Computed values

YNiGe (space group Pnma); DFT-r2SCAN; relative increase in electrical resistivity with temperature at 300 K: 0.36 % per K; 77 K resistivity: 6.5 uOhm cm; 8 nm wire resistivity at 300 K along the best of three axes: 39 uOhm cm; current-weighted carrier mean free path ℓ (300 K): 4.9 nm; τ_Drude (300 K): 9.6 fs; electronic thermal conductivity from the Wiedemann–Franz law at 300 K: 19 W m⁻¹ K⁻¹
Ti4CN (space group No. 14); DFT-r2SCAN; relative increase in electrical resistivity with temperature at 300 K: 0.44 % per K; 77 K resistivity: 2.1 uOhm cm; 8 nm wire resistivity at 300 K along the best of three axes: 45 uOhm cm; current-weighted carrier mean free path ℓ (300 K): 5.0 nm; τ_Drude (300 K): 13 fs; electronic thermal conductivity from the Wiedemann–Franz law at 300 K: 25 W m⁻¹ K⁻¹
ZrTa2Al4 (space group No. 139); DFT-r2SCAN; relative increase in electrical resistivity with temperature at 300 K: 0.37 % per K; 77 K resistivity: 5.5 uOhm cm; current-weighted carrier mean free path ℓ (300 K): 15 nm; τ_Drude (300 K): 27 fs; electronic thermal conductivity from the Wiedemann–Franz law at 300 K: 20 W m⁻¹ K⁻¹; plasma frequency: 2.2 eV
Ca3Al2Ge2 (space group No. 71); DFT-r2SCAN; relative increase in electrical resistivity with temperature at 300 K: 0.37 % per K; 77 K resistivity: 7.4 uOhm cm; 8 nm wire resistivity at 300 K along the best of three axes: 52 uOhm cm; current-weighted carrier mean free path ℓ (300 K): 8.4 nm; τ_Drude (300 K): 15 fs; electronic thermal conductivity from the Wiedemann–Franz law at 300 K: 15 W m⁻¹ K⁻¹
vanadium aluminum carbide (space group No. 160); DFT-r2SCAN; relative increase in electrical resistivity with temperature at 300 K: 0.46 % per K; 77 K resistivity: 1.1 uOhm cm; 8 nm wire resistivity at 300 K along the best of three axes: 21 uOhm cm; current-weighted carrier mean free path ℓ (300 K): 6.8 nm; τ_Drude (300 K): 15 fs; electronic thermal conductivity from the Wiedemann–Franz law at 300 K: 39 W m⁻¹ K⁻¹
HfAuGa (space group No. 187); PBEsol with spin–orbit coupling; relative increase in electrical resistivity with temperature at 300 K: 0.35 % per K; 77 K resistivity: 9.5 uOhm cm; 8 nm wire resistivity at 300 K along the best of three axes: 85 uOhm cm; current-weighted carrier mean free path ℓ (300 K): 10 nm; τ_Drude (300 K): 15 fs; electronic thermal conductivity from the Wiedemann–Franz law at 300 K: 15 W m⁻¹ K⁻¹
CaBi2 (space group No. 63); PBEsol with spin–orbit coupling; relative increase in electrical resistivity with temperature at 300 K: 0.34 % per K; 77 K resistivity: 13 uOhm cm; 8 nm wire resistivity at 300 K along the best of three axes: 69 uOhm cm; current-weighted carrier mean free path ℓ (300 K): 5.7 nm; τ_Drude (300 K): 7.7 fs; electronic thermal conductivity from the Wiedemann–Franz law at 300 K: 13 W m⁻¹ K⁻¹
C15 YIr2; PBEsol with spin–orbit coupling; relative increase in electrical resistivity with temperature at 300 K: 0.35 % per K; 77 K resistivity: 29 uOhm cm; 8 nm wire resistivity at 300 K along the best of three axes: 210 uOhm cm; current-weighted carrier mean free path ℓ (300 K): 3.2 nm; τ_Drude (300 K): 8.0 fs; electronic thermal conductivity from the Wiedemann–Franz law at 300 K: 4.8 W m⁻¹ K⁻¹
Nb7B4C4 (space group Immm); DFT-r2SCAN; relative increase in electrical resistivity with temperature at 300 K: 0.42 % per K; 77 K resistivity: 2.9 uOhm cm; 8 nm wire resistivity at 300 K along the best of three axes: 37 uOhm cm; current-weighted carrier mean free path ℓ (300 K): 9.6 nm; τ_Drude (300 K): 12 fs; electronic thermal conductivity from the Wiedemann–Franz law at 300 K: 26 W m⁻¹ K⁻¹
Th2Pd (space group I4/mcm); PBEsol with spin–orbit coupling; relative increase in electrical resistivity with temperature at 300 K: 0.34 % per K; 77 K resistivity: 15 uOhm cm; 8 nm wire resistivity at 300 K along the best of three axes: 76 uOhm cm; current-weighted carrier mean free path ℓ (300 K): 2.5 nm; τ_Drude (300 K): 6.5 fs; electronic thermal conductivity from the Wiedemann–Franz law at 300 K: 11 W m⁻¹ K⁻¹
Lu2Cu2In (space group No. 127); DFT-r2SCAN; relative increase in electrical resistivity with temperature at 300 K: 0.35 % per K; 77 K resistivity: 5.9 uOhm cm; 8 nm wire resistivity at 300 K along the best of three axes: 23 uOhm cm; current-weighted carrier mean free path ℓ (300 K): 4.8 nm; τ_Drude (300 K): 8.4 fs; electronic thermal conductivity from the Wiedemann–Franz law at 300 K: 25 W m⁻¹ K⁻¹
NbPSe (space group No. 71); DFT-r2SCAN; relative increase in electrical resistivity with temperature at 300 K: 0.39 % per K; 77 K resistivity: 6.3 uOhm cm; 8 nm wire resistivity at 300 K along the best of three axes: 59 uOhm cm; current-weighted carrier mean free path ℓ (300 K): 4.7 nm; τ_Drude (300 K): 10 fs; electronic thermal conductivity from the Wiedemann–Franz law at 300 K: 13 W m⁻¹ K⁻¹
Y3Rh2PdSn3 (space group No. 189); DFT-r2SCAN; relative increase in electrical resistivity with temperature at 300 K: 0.35 % per K; 77 K resistivity: 6.2 uOhm cm; 8 nm wire resistivity at 300 K along the best of three axes: 26 uOhm cm; current-weighted carrier mean free path ℓ (300 K): 8.1 nm; τ_Drude (300 K): 13 fs; electronic thermal conductivity from the Wiedemann–Franz law at 300 K: 23 W m⁻¹ K⁻¹
AuCu3-type HoGa3; DFT-r2SCAN; relative increase in electrical resistivity with temperature at 300 K: 0.35 % per K; 77 K resistivity: 2.8 uOhm cm; 8 nm wire resistivity at 300 K along the best of three axes: 27 uOhm cm; current-weighted carrier mean free path ℓ (300 K): 7.0 nm; τ_Drude (300 K): 6.2 fs; electronic thermal conductivity from the Wiedemann–Franz law at 300 K: 50 W m⁻¹ K⁻¹
PdSbTe (space group P213); PBEsol with spin–orbit coupling; relative increase in electrical resistivity with temperature at 300 K: 0.35 % per K; 77 K resistivity: 6.0 uOhm cm; 8 nm wire resistivity at 300 K along the best of three axes: 63 uOhm cm; current-weighted carrier mean free path ℓ (300 K): 7.3 nm; τ_Drude (300 K): 11 fs; electronic thermal conductivity from the Wiedemann–Franz law at 300 K: 24 W m⁻¹ K⁻¹
tetragonal LaC2 (space group I4/mmm); DFT-r2SCAN; relative increase in electrical resistivity with temperature at 300 K: 0.39 % per K; 77 K resistivity: 2.3 uOhm cm; 8 nm wire resistivity at 300 K along the best of three axes: 21 uOhm cm; current-weighted carrier mean free path ℓ (300 K): 8.4 nm; τ_Drude (300 K): 9.2 fs; electronic thermal conductivity from the Wiedemann–Franz law at 300 K: 45 W m⁻¹ K⁻¹